| Crystal | Symmetry | Method | Result |
|---|---|---|---|
| Ni3C | Pnma | DFT (r2SCAN) | mean atoms-in-molecules (AIM) basin volume for Ni 9.6 Å3; mean atoms-in-molecules (AIM) basin volume for C 7.6 Å3 |
| titanium pyrophosphate (TiP2O7) | No. 14 | DFT (r2SCAN) | mean atoms-in-molecules (AIM) basin volume for Ti 6.7 Å3; mean atoms-in-molecules (AIM) basin volume for P 2.8 Å3; mean atoms-in-molecules (AIM) basin volume for O 16.0 Å3 |
| AgZn6Ga2 | No. 71 | DFT (r2SCAN) | mean atoms-in-molecules (AIM) basin volume for Ag 19.1 Å3; mean atoms-in-molecules (AIM) basin volume for Zn 15.4 Å3; mean atoms-in-molecules (AIM) basin volume for Ga 17.9 Å3 |
| Y6CuBr10 | P-1 | r2SCAN+rVV10 | mean atoms-in-molecules (AIM) basin volume for Y 16.4 Å3; mean atoms-in-molecules (AIM) basin volume for Cu 32.6 Å3; mean atoms-in-molecules (AIM) basin volume for Br 37.4 Å3 |
| Fe3Co8Ga5 | No. 166 | DFT (r2SCAN) | mean atoms-in-molecules (AIM) basin volume for Fe 10.6 Å3; mean atoms-in-molecules (AIM) basin volume for Co 11.8 Å3; mean atoms-in-molecules (AIM) basin volume for Ga 11.6 Å3 |
| MgGa4 | No. 74 | DFT (r2SCAN) | mean atoms-in-molecules (AIM) basin volume for Mg 6.3 Å3; mean atoms-in-molecules (AIM) basin volume for Ga 20.9 Å3 |
| Ta3W4 | No. 139 | DFT (r2SCAN) | mean atoms-in-molecules (AIM) basin volume for Ta 15.5 Å3; mean atoms-in-molecules (AIM) basin volume for W 17.6 Å3 |
| SbTeCl | No. 156 | r2SCAN+rVV10 | mean atoms-in-molecules (AIM) basin volume for Sb 24.1 Å3; mean atoms-in-molecules (AIM) basin volume for Te 38.8 Å3; mean atoms-in-molecules (AIM) basin volume for Cl 30.5 Å3 |
| Pd7AgAs2 | No. 139 | DFT (r2SCAN) | mean atoms-in-molecules (AIM) basin volume for Pd 16.8 Å3; mean atoms-in-molecules (AIM) basin volume for Ag 15.6 Å3; mean atoms-in-molecules (AIM) basin volume for As 14.4 Å3 |
| TlLuMnSe3 | Cmcm | r2SCAN+rVV10 | mean atoms-in-molecules (AIM) basin volume for Tl 29.9 Å3; mean atoms-in-molecules (AIM) basin volume for Lu 14.4 Å3; mean atoms-in-molecules (AIM) basin volume for Mn 13.4 Å3; mean atoms-in-molecules (AIM) basin volume for Se 32.8 Å3 |
| BaNiGa | No. 12 | r2SCAN+rVV10 | mean atoms-in-molecules (AIM) basin volume for Ba 36.4 Å3; mean atoms-in-molecules (AIM) basin volume for Ni 16.1 Å3; mean atoms-in-molecules (AIM) basin volume for Ga 27.0 Å3 |
| Tl2BaThBr8 | Pmmm | r2SCAN+rVV10 | mean atoms-in-molecules (AIM) basin volume for Tl 30.9 Å3; mean atoms-in-molecules (AIM) basin volume for Ba 27.8 Å3; mean atoms-in-molecules (AIM) basin volume for Th 21.4 Å3; mean atoms-in-molecules (AIM) basin volume for Br 36.9 Å3 |
| DyPd2Si2 | No. 139 | DFT (r2SCAN) | mean atoms-in-molecules (AIM) basin volume for Dy 16.2 Å3; mean atoms-in-molecules (AIM) basin volume for Pd 18.6 Å3; mean atoms-in-molecules (AIM) basin volume for Si 15.5 Å3 |
| Ca2BiAs | No. 123 | r2SCAN+rVV10 | mean atoms-in-molecules (AIM) basin volume for Ca 14.7 Å3; mean atoms-in-molecules (AIM) basin volume for Bi 43.0 Å3; mean atoms-in-molecules (AIM) basin volume for As 34.1 Å3 |
| BaMgPt2In | No. 119 | DFT (r2SCAN) | mean atoms-in-molecules (AIM) basin volume for Ba 25.4 Å3; mean atoms-in-molecules (AIM) basin volume for Mg 6.8 Å3; mean atoms-in-molecules (AIM) basin volume for Pt 31.6 Å3; mean atoms-in-molecules (AIM) basin volume for In 21.9 Å3 |
| Nb3VTe6 | No. 182 | r2SCAN+rVV10 | mean atoms-in-molecules (AIM) basin volume for Nb 16.3 Å3; mean atoms-in-molecules (AIM) basin volume for V 11.9 Å3; mean atoms-in-molecules (AIM) basin volume for Te 31.0 Å3 |